{"compound": "Rb2TlPb3F9", "space_group": "P3c1", "method": "hybrid DFT (HSE06)", "theoretical electronic band gap [eV]": 4.98}
{"compound": "RuCoSrAs2", "space_group": "I-4m2", "method": "DFT (r2SCAN)", "theoretical electronic band gap [eV]": 0.00}
{"compound": "Al2GaTi", "space_group": "I4/mmm", "method": "r²SCAN+rVV10", "theoretical electronic band gap [eV]": 0.00}
{"compound": "B2CN", "space_group": "P-4m2", "method": "DFT (r2SCAN)", "theoretical electronic band gap [eV]": 0.00}